Simulation summary

According to MACE-MPA-0 (machine-learned potential), La3C2 [P-3m1] has a lowest zone-center optical phonon frequency (negative if imaginary) of 47.12 1/cm. At the DFT (PBEsol) level, AlBN₂ [P4̄m2] (+1.5% biaxial strain in the (110) plane) shows a lowest zone-center optical phonon frequency (negative if imaginary) of 412.2 1/cm, an isotropic average of the lattice thermal conductivity tensor at 300 K of 101.1 W m-1 K-1, a lattice thermal conductivity perpendicular to the c axis at 300 K of 106.9 W m-1 K-1 and an average lattice thermal conductivity of the isotopically pure crystal at 300 K of 103.5 W m-1 K-1. At the r2SCAN+rVV10 level, Ta₂CuPdAl₂ [C2/m] shows a mean atomic volume of 14.8 Å^3/atom. At the BEEF-vdW level, CsLaSe₂O₈ [P3̄m1] shows a formation enthalpy of -1.60 eV atom⁻¹. At the DFT (PBEsol) level, Ta₂Ru₂RhCo₃ [C2/m] (remark: without LO-TO splitting) shows an ω_max(Γ) of 289 1/cm. According to DFT (PBEsol), ZrPt₂Ni [P4/mmm] has a mean atomic volume of 14.9 Å^3/atom. At the DFT (PBEsol) level, Cs₅AuSOSe [P4mm] shows an ω_max(Γ) of the simulation cell of 564.0 1/cm. At the rVV10 level, Sn₃S₂Te₄ [P3m1] (on the lattice of Zr3S2Te4) shows a lowest zone-center optical phonon frequency (negative if imaginary) of 19.29 1/cm. According to PET-MAD-S 1.6 (machine-learned potential), TiZr₃Nb₂N₆ [P6̄m2] has a formation enthalpy of -1.74 eV atom⁻¹. According to HSE06 hybrid DFT, MgHg₂Te₃ [Cm] has a unit cell dimension a of 7.993 angstrom, a cell parameter along the b axis of 13.84 angstrom, a c-axis length of 4.630 angstrom, a mass per unit volume of 6.430 g/cm³, a mean distance to the closest neighbouring atom of 2.812 angstrom and a mean bond length at the Te site for 4-fold coordination of 2.827 angstrom. According to DFT (PBEsol), SnGe₂SiO₈ [Immm] has an incompressibility of 222 GPa. At the DD-r2SCANH+SOC level, BeZn₃Se₄ [I4̄2m] shows a theoretical min. direct gap of 3.311 eV. At the r2SCAN meta-GGA level, Hg₂Cd₂Se₃Te [Pm] (+1.5% biaxial strain in the (100) plane) shows a unit cell dimension a of 7.141 angstrom, a cell parameter along the b axis of 4.494 angstrom, a c-axis length of 7.798 angstrom, a mass per unit volume of 6.573 g/cm³, a mean distance to the closest neighbouring atom of 2.695 angstrom and a min. Se–1NN distance of 2.650 angstrom. At the DFT-LDA level, MgGe₂ [R3̄m] shows a formation enthalpy of -0.07 eV atom⁻¹. At the PET-OMAD-S (machine-learned potential) level, HfSiC2 [P63mc] (remark: without LO-TO splitting) shows an ω_max(Γ) of 830 1/cm. At the GFN1-xTB (tight binding) level, ordered In₀.₂₅Ga₀.₇₅N [R3m] shows a lowest zone-center optical phonon frequency (negative if imaginary) of 59.31 1/cm. According to PET-OMat-S+D3(BJ) (machine-learned potential), Rb2HgTe [Fm-3m] has a formation enthalpy of -0.77 eV atom⁻¹. According to DFT (PBEsol), TaCuPtPd [I4̄m2] has a formation enthalpy of -0.40 eV atom⁻¹. At the r2SCAN+D3(BJ) level, bismuth selenobromide [P6₃mc] shows a lowest zone-center optical phonon frequency (negative if imaginary) of 17.98 1/cm. At the PET-OMAD-S (machine-learned potential) level, ordered Mg₀.₄Cd₀.₆S [I4̄m2] shows an incompressibility of 58 GPa. At the r2SCAN+rVV10 level, 1T-PdSe2 [P-3m1] shows a DOS near EF (about ±0.4 eV) of 0.371 states/eV per atom. At the r2SCAN meta-GGA level, SrZn₂ [P4/nmm] (remark: doubtful: two programs disagree under PBEsol) shows a ρλ along the c-axis of 49.60 10⁻¹⁶ Ω m². At the DFT (PBEsol) level, SnHg2TeSSe [P21] (remark: without LO-TO splitting) shows an ω_max(Γ) of 285 1/cm. At the r2SCAN meta-GGA level, CuGa₂AsS₂ [I4̄m2] (+1% uniaxial strain along [100]) (remark: without LO-TO splitting) shows an ω_max(Γ) of 346 1/cm.